Compound  Space group  Case  Functional  Length of lattice vector a [Å]  Length of lattice vector c [Å]  Average distance from the dopant site to its 3 nearest neighbors [Å]  Volume change per atom [%]
YSiO  R-3m, rhombohedral  Si-site Sb (Sb_Si), 1 in 14  r2SCAN  3.788  25.24  2.590  1.251